Computed values

Within DFT (r2SCAN), Zr2AuAg (space group I4/mmm, tetragonal) (using the Zr2AuZn cell parameters) is found to have a density of states within about 0.2 eV of the Fermi energy of 0.991 states/eV per atom, a mean Fermi speed of 5.172 10⁵ m/s, a Drude plasma frequency for light polarized along c of 6.138 eV, a ⟨ρλ⟩ (orientational average) of 6.704 10⁻¹⁶ Ω m², an in-plane ρλ product of 6.127 10⁻¹⁶ Ω m² and a c-axis resistivity–mean free path product of 8.259 10⁻¹⁶ Ω m². Within hybrid DFT (HSE06), YPt2Au3 (space group Imm2, orthorhombic) is found to have a density of states within about 0.2 eV of the Fermi energy of 0.205 states/eV per atom. MnFeZn2 (space group Fm-3m, cubic) was studied in WC, where its density of states within about 0.2 eV of the Fermi energy equals 0.969 states/eV per atom, its mean Fermi speed equals 2.715 10⁵ m/s, its near-EF spin polarization equals -39.50 % and its maximum atom-resolved spin moment equals 3.046 Bohr magnetons. Sr2AgAu4Sb3 (space group P-4m2) (on the lattice of Ba2AgAu4Sb3) was studied in optB88-vdW, where its density of states within about 0.2 eV of the Fermi energy equals 0.290 states/eV per atom.